Computed values

r²SCAN predicts that U2RuPt3Si4 (P-4m2) has a plasma energy of 1.40 eV, an RMS Fermi velocity of 2.10 ×10⁵ m/s, a resistivity–mean free path product (ρλ) of 57.5 ×10⁻¹⁶ Ω m², an ωp,min of 1.15 eV, a maximum Drude plasma frequency of 1.51 eV and a resistivity × MFP along the best axis of 50.4 ×10⁻¹⁶ Ω m².
r²SCAN predicts that monoclinic Ca6 In3 Zn1 (P21/m, monoclinic) has a plasma energy of 1.57 eV, an RMS Fermi velocity of 2.88 ×10⁵ m/s, a resistivity–mean free path product (ρλ) of 60.2 ×10⁻¹⁶ Ω m², an ωp,min of 1.19 eV, a maximum Drude plasma frequency of 1.96 eV and a resistivity × MFP along the best axis of 38.6 ×10⁻¹⁶ Ω m².
r²SCAN gives Rh2IrGe4 (C2/m) a plasma energy of 3.86 eV, an RMS Fermi velocity of 5.37 ×10⁵ m/s, a resistivity–mean free path product (ρλ) of 18.6 ×10⁻¹⁶ Ω m², an ωp,min of 2.63 eV, a maximum Drude plasma frequency of 5.39 eV and a resistivity × MFP along the best axis of 10.5 ×10⁻¹⁶ Ω m².
r²SCAN+rVV10 predicts that monoclinic Ir1 Se6 Ta2 (C2/m, monoclinic) has a plasma energy of 2.12 eV, an RMS Fermi velocity of 4.72 ×10⁵ m/s, a resistivity–mean free path product (ρλ) of 53.4 ×10⁻¹⁶ Ω m², an ωp,min of 0.47 eV, a maximum Drude plasma frequency of 3.58 eV and a resistivity × MFP along the best axis of 18.9 ×10⁻¹⁶ Ω m².
r²SCAN gives hexagonal Cu1 P1 Y1 (P-6m2, hexagonal) a plasma energy of 3.93 eV, an RMS Fermi velocity of 4.82 ×10⁵ m/s, a resistivity–mean free path product (ρλ) of 16.1 ×10⁻¹⁶ Ω m², an ωp,min of 3.80 eV, a maximum Drude plasma frequency of 4.00 eV and a resistivity × MFP along the best axis of 16.0 ×10⁻¹⁶ Ω m².
r²SCAN predicts that orthorhombic Au2 Ca1 Si1 (Cmcm, orthorhombic) has a plasma energy of 5.17 eV, an RMS Fermi velocity of 7.37 ×10⁵ m/s, a resistivity–mean free path product (ρλ) of 14.1 ×10⁻¹⁶ Ω m², an ωp,min of 4.88 eV, a maximum Drude plasma frequency of 5.49 eV and a resistivity × MFP along the best axis of 13.8 ×10⁻¹⁶ Ω m².
r²SCAN gives BaCu2Zn9 (I41/amd) a plasma energy of 3.77 eV, an RMS Fermi velocity of 5.55 ×10⁵ m/s, a resistivity–mean free path product (ρλ) of 21.5 ×10⁻¹⁶ Ω m², an ωp,min of 2.98 eV, a maximum Drude plasma frequency of 4.10 eV and a resistivity × MFP along the best axis of 18.7 ×10⁻¹⁶ Ω m².
r²SCAN predicts that pyrite-type platinum diantimonide (Pa-3, cubic) has a plasma energy of 0.52 eV, an RMS Fermi velocity of 2.73 ×10⁵ m/s and a resistivity–mean free path product (ρλ) of 570 ×10⁻¹⁶ Ω m².
r²SCAN predicts that orthorhombic Ca2 La1 Rh1 (Pnma, orthorhombic) has a plasma energy of 1.66 eV, an RMS Fermi velocity of 2.53 ×10⁵ m/s, a resistivity–mean free path product (ρλ) of 47.4 ×10⁻¹⁶ Ω m², an ωp,min of 1.58 eV, a maximum Drude plasma frequency of 1.81 eV and a resistivity × MFP along the best axis of 39.9 ×10⁻¹⁶ Ω m².
r²SCAN predicts that tetragonal Hf1 Rh2 Sr1 (P4/mmm, tetragonal) has a plasma energy of 4.33 eV, an RMS Fermi velocity of 6.42 ×10⁵ m/s, a resistivity–mean free path product (ρλ) of 17.9 ×10⁻¹⁶ Ω m², an ωp,min of 4.28 eV, a maximum Drude plasma frequency of 4.42 eV and a resistivity × MFP along the best axis of 16.0 ×10⁻¹⁶ Ω m².
r²SCAN gives tetragonal Fe1 In3 Sc4 (P4/mmm, tetragonal) a plasma energy of 3.17 eV, an RMS Fermi velocity of 3.78 ×10⁵ m/s, a resistivity–mean free path product (ρλ) of 21.1 ×10⁻¹⁶ Ω m², an ωp,min of 0.81 eV, a maximum Drude plasma frequency of 3.84 eV and a resistivity × MFP along the best axis of 14.6 ×10⁻¹⁶ Ω m².
r²SCAN predicts that tetragonal Ba2 Bi1 Mg4 Sn3 (P-4m2, tetragonal) has a plasma energy of 4.08 eV, an RMS Fermi velocity of 10.5 ×10⁵ m/s, a resistivity–mean free path product (ρλ) of 36.5 ×10⁻¹⁶ Ω m², an ωp,min of 0.34 eV, a maximum Drude plasma frequency of 4.99 eV and a resistivity × MFP along the best axis of 24.4 ×10⁻¹⁶ Ω m².
r²SCAN gives TiFeSi2 (Pbam) a plasma energy of 1.40 eV, an RMS Fermi velocity of 1.42 ×10⁵ m/s, a resistivity–mean free path product (ρλ) of 38.2 ×10⁻¹⁶ Ω m², an ωp,min of 1.05 eV, a maximum Drude plasma frequency of 1.83 eV and a resistivity × MFP along the best axis of 24.6 ×10⁻¹⁶ Ω m².
r²SCAN predicts that monoclinic Au1 Cu1 La2 (P21/m, monoclinic) has a plasma energy of 3.45 eV, an RMS Fermi velocity of 4.43 ×10⁵ m/s, a resistivity–mean free path product (ρλ) of 19.5 ×10⁻¹⁶ Ω m², an ωp,min of 3.32 eV, a maximum Drude plasma frequency of 3.59 eV and a resistivity × MFP along the best axis of 17.9 ×10⁻¹⁶ Ω m².
r²SCAN gives orthorhombic Pt1 Rh1 Ta2 (Cmmm, orthorhombic) a plasma energy of 6.85 eV, an RMS Fermi velocity of 6.69 ×10⁵ m/s, a resistivity–mean free path product (ρλ) of 7.31 ×10⁻¹⁶ Ω m², an ωp,min of 6.77 eV, a maximum Drude plasma frequency of 6.92 eV and a resistivity × MFP along the best axis of 6.93 ×10⁻¹⁶ Ω m².
r²SCAN gives monoclinic Cs2 Ni2 S4 U1 (C2/m, monoclinic) a plasma energy of 1.25 eV, an RMS Fermi velocity of 1.89 ×10⁵ m/s, a resistivity–mean free path product (ρλ) of 62.1 ×10⁻¹⁶ Ω m², an ωp,min of 0.33 eV, a maximum Drude plasma frequency of 1.93 eV and a resistivity × MFP along the best axis of 28.0 ×10⁻¹⁶ Ω m².
r²SCAN predicts that BaMgCuAs2 (I-4m2) has a plasma energy of 3.23 eV, an RMS Fermi velocity of 4.49 ×10⁵ m/s, a resistivity–mean free path product (ρλ) of 21.9 ×10⁻¹⁶ Ω m², an ωp,min of 3.22 eV, a maximum Drude plasma frequency of 3.24 eV and a resistivity × MFP along the best axis of 21.1 ×10⁻¹⁶ Ω m².
r²SCAN gives tetragonal C1 Ga1 Ti2 V1 (P4/mmm, tetragonal) a plasma energy of 1.17 eV, an RMS Fermi velocity of 1.74 ×10⁵ m/s, a resistivity–mean free path product (ρλ) of 65.8 ×10⁻¹⁶ Ω m², an ωp,min of 1.09 eV, a maximum Drude plasma frequency of 1.32 eV and a resistivity × MFP along the best axis of 49.8 ×10⁻¹⁶ Ω m².
r²SCAN gives orthorhombic B3 V2 (Cmcm, orthorhombic) a plasma energy of 4.56 eV, an RMS Fermi velocity of 4.08 ×10⁵ m/s, a resistivity–mean free path product (ρλ) of 10.3 ×10⁻¹⁶ Ω m², an ωp,min of 4.03 eV, a maximum Drude plasma frequency of 5.07 eV and a resistivity × MFP along the best axis of 8.21 ×10⁻¹⁶ Ω m².
r²SCAN gives orthorhombic Ga10 Ni1 Pr3 (Pmmm, orthorhombic) a plasma energy of 3.53 eV, an RMS Fermi velocity of 6.21 ×10⁵ m/s, a resistivity–mean free path product (ρλ) of 25.9 ×10⁻¹⁶ Ω m², an ωp,min of 2.08 eV, a maximum Drude plasma frequency of 4.08 eV and a resistivity × MFP along the best axis of 19.4 ×10⁻¹⁶ Ω m².
r²SCAN predicts that cubic Ag1 N1 Ti3 (Pm-3m, cubic) has a plasma energy of 2.49 eV, an RMS Fermi velocity of 2.69 ×10⁵ m/s and a resistivity–mean free path product (ρλ) of 22.4 ×10⁻¹⁶ Ω m².
r²SCAN gives tetragonal As1 Ca4 Si1 (P4/mmm, tetragonal) a plasma energy of 2.62 eV, an RMS Fermi velocity of 4.25 ×10⁵ m/s, a resistivity–mean free path product (ρλ) of 31.0 ×10⁻¹⁶ Ω m², an ωp,min of 2.54 eV, a maximum Drude plasma frequency of 2.78 eV and a resistivity × MFP along the best axis of 26.8 ×10⁻¹⁶ Ω m².
r²SCAN predicts that orthorhombic Ca1 Mg1 Pd1 (Pnma, orthorhombic) has a plasma energy of 4.51 eV, an RMS Fermi velocity of 6.57 ×10⁵ m/s, a resistivity–mean free path product (ρλ) of 16.9 ×10⁻¹⁶ Ω m², an ωp,min of 4.13 eV, a maximum Drude plasma frequency of 4.77 eV and a resistivity × MFP along the best axis of 15.1 ×10⁻¹⁶ Ω m².
r²SCAN predicts that rhombohedral Ca1 S8 Ti4 (R-3m, rhombohedral) has a plasma energy of 1.81 eV, an RMS Fermi velocity of 2.72 ×10⁵ m/s, a resistivity–mean free path product (ρλ) of 42.7 ×10⁻¹⁶ Ω m², an ωp,min of 1.64 eV, a maximum Drude plasma frequency of 2.13 eV and a resistivity × MFP along the best axis of 31.7 ×10⁻¹⁶ Ω m².